With r2SCAN on r2SCAN+rVV10 geometries, we obtain for a surface Zr atom (bonded to 6 O, and to N of the adsorbate; 1.2 Å below the adsorbate-free surface's top heavy atom) beside reacted Ta(NtBu)(NEt2)3 (split into C12H29N3Ta (on O and Zr) and C4H10N (on Zr)) on clean m-ZrO₂(-111) (adsorbed at an areal density of 0.56/nm²) (remark: other products may be lower) a net Bader charge of the zirconium atom in the ground state of 2.60 e and a Bader charge of Zr with the core hole (hole charge included) of 2.60 e.